We ran HISS on the complex formed by a tungsten atom occupying a hafnium lattice site and hydrogen at an interstitial site in m-HfO2 (N↑ − N↓ equivalent to 2 μB at q = -1 and 1 μB at q = -2, higher-lying local minimum at q = -1) (remark: such values missed their lab check) and found that its vertical absorption energy for exciting an electron from the defect at charge -2 to the conduction band is 2.57 eV.
We ran r²SCAN+rVV10//rev-vdW-DF2 on TaF5* dissociation to TaF4* + F* on the (110) face of Al-terminated Al3Ta carrying 7.2 CH3 per nm² (cell cross-section 1.4 nm^2) (remark: the same calculation in rev-vdW-DF2 missed its lab check on clean surfaces' barriers; an adsorbed state may be short-lived; the layer has a lower arrangement that the search missed; the saddle has no imaginary mode on a rigid slab; the layer rearranges into a lower form than its reference) and found that its intrinsic activation energy of the surface step, from the adsorbed reactant is 0.28 eV.
We ran HSE06 on the complex formed by a germanium atom occupying an aluminum lattice site and a zirconium atom occupying an aluminum lattice site in alpha-Al2O3 (energetically preferred configuration in each charge state) (remark: the supercell may bias an open shell's anisotropy; not checked against measurements) and found that its CTL (0/-1) referenced to the valence band edge, cell volume changed hydrostatically by -1.5% is 6.835 eV, its CTL (0/-1) referenced to the valence band edge, cell volume changed hydrostatically by +1.5% is 6.651 eV, its thermodynamic transition level ε(0/-1) relative to the valence band maximum under -2% biaxial strain in the (001) plane is 7.166 eV, its thermodynamic transition level ε(0/-1) relative to the valence band maximum under +2% biaxial strain in the (001) plane is 6.121 eV, its (0/-1) charge transition level above the VBM at -1% strain under uniaxial stress along [100] is 6.811 eV and its (0/-1) charge transition level above the VBM at +1% strain under uniaxial stress along [100] is 6.628 eV.
When the reaction CH3C(O)2CHC(CH3)O* → CH3C(O)2CHC(CH2)O* + H* on Rh(100) is calculated with RPBE//rev-vdW-DF2 (remark: not checked against measurements), the reaction energy with each species adsorbed separately is -0.38 eV.
When the reaction GeCl3* + H* → GeCl2* + HCl(g) (elimination from an adsorbed fragment; the group's Cl leaves with the other site's H) at two bonded surface atoms (Si-GeCl3 and Si-H) on otherwise H-covered Si(110) (1.25 nm² cell) is calculated with transition-state theory on RPBE//r²SCAN+rVV10 (remark: not checked against measurements; the saddle may be that of another motion), the base-10 logarithm of the rate constant in s⁻¹ for crossing the activation barrier at 400 °C is -0.8, the base-10 logarithm of the rate constant in s⁻¹ for crossing the activation barrier at 600 °C is 2.7, the base-10 logarithm of the rate constant in s⁻¹ for crossing the activation barrier at 800 °C is 4.9 and the base-10 logarithm of the rate constant in s⁻¹ for crossing the activation barrier at 1000 °C is 6.4.
We ran PBEsol on the band of the C-C stretch of CH3 bonded to C (mixed with the N-C stretch of CH3 bonded to N; one mode per cell) at the reacting site after the step N-Hf(NH2)(NEtMe)2* + NH3 → N-Hf(NH2)2(NEtMe)* + HNEtMe (earlier: Hf(NEtMe)4 binds at N-H and loses NEtMe as HNEtMe, then NH3 replaces the grafted group's NEtMe with NH2, releasing HNEtMe) on NH2/NH-terminated β-Si3N4(0001) (6.0 NH2 nm⁻², 6.0 NH nm⁻²) (supercell cross-section 1.5 nm²) (remark: such values missed their lab check in r2SCAN+rVV10; the product may have lower forms) and found that its harmonic frequency is 1037 cm-1.
We ran PBE0-D3(BJ)//ωB97X-D3(BJ) on the gas-phase protolysis Pt(CH3)3Cp + CH3C(O)OH → Pt(CH3C(O)O)(CH3)2Cp + CH4 (remark: the same calculation in ωB97M-V missed its lab check on transition metals' reaction enthalpies) and found that its enthalpy of reaction at 298 K is -13.9 kJ mol⁻¹.
When the complex formed by a zinc atom occupying a gallium lattice site and a vacancy on the nitrogen sublattice in GaN (net magnetization 1 μB (q = +1), 0 μB (q = 0)) is calculated with HSE06 + one-dimensional multiphonon theory (remark: one charge is never the lowest (negative U); other routes probably dominate; such values missed their lab check badly, and real capture can be far faster), the electron capture cross section by direct multiphonon emission at 300 K for the defect in charge state +1 is 1.1e-18 cm², the electron capture cross section by direct multiphonon emission at 150 K for the defect in charge state +1 is 5.5e-20 cm², the electron capture cross section by direct multiphonon emission at 450 K for the defect in charge state +1 is 1.2e-17 cm², the electron trapping coefficient at 300 K via direct multiphonon emission, trap charge state +1 prior to capture is 2.9e-11 cm³/s and the thermal activation energy of σn near 300 K, electron capture at q = +1 is 0.15 eV.
We ran r²SCAN+rVV10 on the reaction Si-O + H2S → Si-SH + H-O of one molecule with one Si-O bond in organosilicate glass (SiCOH) with CH3/Si = 1 (Si22C22O33H66 model) (one typical bond, r = 1.63 Å, θ(Si–O–Si) = 133°, nearest neighbors of attacked Si: 3 O and 1 C, of leaving O: 2 Si) (remark: the glass is a bond-switching model; rough, as the saddle's unstable mode wasn't resolved) and found that its zero-point correction to ETS, with the free gas and the empty glass as reference is 0.10 eV.
We ran r²SCAN+rVV10 on the reaction O-Ga(NMe2)2* + H2O → O-Ga(NMe2)(OH)* + HNMe2 (co-reactant's ligand exchange; following O-H* + Ga(NMe2)3 → O-Ga(NMe2)2* + HNMe2; the grafted Ga is bonded to one O and one OH of the surface) on α-cristobalite SiO2(101) with 4.9 single silanols per nm² (1.63 nm² cell) (remark: not checked against measurements) and found that its adsorption energy E_ads of the reactant (negative = exothermic) is -0.96 eV, its ΔE from infinitely separated reactants to infinitely separated products is -0.16 eV, its reaction energy from separated reactants to separated products at the most favorable site found is -0.24 eV, its relative energy of the adsorbed product state before desorption (separated reactants = 0) is -1.42 eV and its E_des of the gas-phase product is 1.26 eV.
When the reaction OH* + H2O2 → OOH* + H2O (surface group's replacement) on hydroxylated bixbyite In2O3(111), with 3.4 bridging OH per nm² (1.78 nm² cell) is calculated with r²SCAN+rVV10, the d_In-O (new bond, final state) is 2.40 Å.
We ran HSE06 ΔSCF on r²SCAN geometries on the complex formed by a calcium atom occupying a gallium lattice site and a vacancy on the oxygen sublattice in β-Ga2O3 (C2/m) (charge +1, on the Ga site with 4 O at 1.84 to 1.87 Å, the O site with 3 Ga at 1.84 to 1.94 Å and the Ga site with 6 O at 1.94 to 2.07 Å, atom: O with 2 Ga at 1.80 to 1.89 Å and 1 Ca at 2.17 Å, 2.2 Å from the defect) (remark: such values missed their lab check) and found that its oxygen 1s core-electron binding energy minus its value at the same site in the defect-free lattice is -0.50 eV and its O 1s core-level binding energy shift relative to the average over O sites in the perfect crystal is -0.74 eV.
We ran RPBE on grain-boundary diffusion of Ta along the (20-21)[1-210] symmetric tilt boundary of hcp Ru (remark: the same calculation in r2SCAN missed its lab check) and found that its E_seg relative to the most stable bulk Ru site (negative = bound) is -0.51 eV.
When the V_C–Cl complex in TiC (Fm-3m) (Cl coordination: 6 Ti + 12 C) is calculated with r²SCAN, the nearest Cl–Ti separation is 2.36 Å, the nearest Cl–C separation is 3.07 Å and the Cl–vacancy distance (vacancy on the nearest ideal C site) is 0.00 Å.
When the dissociation of adsorbed HF into adsorbed F and H on the Al-terminated (110) surface of D0₂₃-type ZrAl3 is calculated with rev-vdW-DF2 (remark: not checked against measurements), the reaction energy with each species adsorbed separately is -1.88 eV.
When a Ga atom (bonded to 4 O; 2.97 Å from the defect) at an O vacancy holding one H (charge -1; as H on metal; the missing O was bonded to 2 In and 1 Ga; nearest metals Ga at 1.6 Å, In at 1.9 Å, In at 2.4 Å, In at 3.1 Å and Ga at 3.1 Å) in amorphous InGaO_x (In/Ga = 2/1) is calculated with r²SCAN (remark: not checked against measurements; a learned potential made the glass; metals trap two of the electrons, and in HSE06 such forms are almost never as stable as charge +1; without the cell's charged background, about 0.2 eV higher per unit of positive charge; with the core hole its sign may differ), the Ga 1s binding energy shift without final-state effects, relative to the Ga average in the defect-free film is -0.26 eV and the defect-induced initial-state shift in the Ga 1s binding energy of the same atom is -0.23 eV.
We ran LC-ωPBE on a dangling bond of N3≡Ga• type near the GaN(0001)/HfO2 interface (0.7 Å into the GaN from interface 1, the Ga face, (0001), of GaN against HfO2, total charge 0, reaction: Ga• + HF → Ga-F + H) (remark: one path at one site in one model; the released atom ends up bonded, not free; not checked against measurements) and found that its EIS relative to neutral DB + HF(g) is -0.11 eV and its energy at the top of the minimum-energy path relative to the unreacted neutral dangling bond and isolated HF is 0.58 eV.
We ran r²SCAN on an O atom (bonded to 1 In and 2 Ga; 3.00 Å from the defect) at an O vacancy holding one H (charge -1; as H on metal; the missing O was bonded to 1 In, 1 Ga and 1 Zn; nearest metals Ga at 1.5 Å, Zn at 1.7 Å, In at 2.3 Å, Zn at 3.0 Å and Zn at 3.3 Å) in amorphous InGaZnO4 of low density (5.24 g/cm³) (remark: not checked against measurements; a learned potential made the glass; it may ionize in a larger cell; metals trap two of the electrons, and in HSE06 such forms are almost never as stable as charge +1; without the cell's charged background, about 0.2 eV higher per unit of positive charge; with the core hole its sign may differ) and found that its O 1s binding energy shift without final-state effects, relative to the O average in the defect-free film is 0.20 eV and its defect-induced initial-state shift in the O 1s binding energy of the same atom is -0.47 eV.
We ran r²SCAN with a full core hole on an O atom (of a hydroxyl; neighbours Ga at 1.84 Å (which has 4 O), Ga at 1.93 Å (5 O); H at 1.008 Å; 1.01 Å from the defect) at interstitial H (charge +1; as a hydroxyl; nearest metals Ga at 2.3 Å, Ga at 2.5 Å, Ga at 2.5 Å, Ga at 2.7 Å and Zn at 2.8 Å) in amorphous GaZnO_x (Ga/Zn = 2/1) (1 eV broadening, energies calibrated against the measured ZnO peak) (remark: not checked against measurements; a learned potential made the glass; includes a lasting rearrangement of the glass) and found that its O K-edge σ_abs at peak 1 of 2 is 0.84 Mb and its X-ray absorption cross-section σ at the 2nd of 2 O K-edge peaks is 1.28 Mb.
When an intermediate of the gas-phase ligand exchange Co(EtCp)2 + AlH3 → CoH(EtCp) + AlH2(EtCp) (doublet intermediate bearing both the old and the new bond) is calculated with ωB97X-D3(BJ), the ΔS with respect to the free reactants at 298 K and 1 bar is -141.0 J/(mol K), the Co–Al bond length (additional bond between the reactants) is 2.57 Å, the Co–Al Mayer BO (additional inter-reactant bond) is 0.32, the Hirshfeld fragment charge (first reactant) is 0.15 e and the net unpaired spin population on the atoms from the first reactant is 1.00.
When the reaction Hf* + 4 F* + 4 Htfac(g) → Hf vacancy + Hf(tfac)4(g) + 4 HF(g) (tfac = trifluoroacetylacetonate) at a top Hf atom (originally bonded to 6 F; already out on the surface, 6.3 Å from its lattice site) on fluorinated monoclinic HfO2(-111), with 18.3 F per nm² (in a rebuilt form of the surface, 1.31 nm² cell) is calculated with RPBE//r²SCAN+rVV10 (remark: r2SCAN+rVV10 missed its lab check on which materials etch; the surface has many rebuilt forms, and lower ones may exist; the surface is metastable, as it has a lower form), the overall reaction energy, normalised to the number of atoms removed is 2.58 eV.
When an O atom (bonded to 1 In and 2 Ga; 3.84 Å from the defect) at an O vacancy (charge +2; the missing O was bonded to 1 In and 2 Ga; nearest metals Ga at 2.2 Å, In at 2.2 Å, Ga at 2.8 Å, Zn at 3.0 Å and In at 3.1 Å) in In-Ga-Zn oxide (amorphous, 2:3:1 metal atomic ratio) is calculated with LAK on r²SCAN geometries (remark: such values missed their lab check; a learned potential made the glass), the ¹⁷O QCC (C_Q) is 4.70 MHz.
When antipolar orthorhombic (Pbca) Hf0.75Zr0.25O2 with Ca on 6.25% of the cation sites and compensating vacancies on 3.12% of the O sites (stress-free, one quasi-random Hf23Zr7Ca2O62 cell) is calculated with HSE06 on r²SCAN+rVV10 geometries (remark: not checked against measurements), the calculated VBM–CBM gap (counting any defect levels) is 5.35 eV.
When interstitial N2 in a-InGaZnO with In:Ga:Zn = 4:2:3 (mean over sites beside voids) is calculated with HISS (remark: a learned potential made the glass; not checked against measurements; a lower hop is often missed; one hop doesn't show how mobile it is), the E_mig of the lowest-barrier single jump of N2 at q = 0 is 1.97 eV.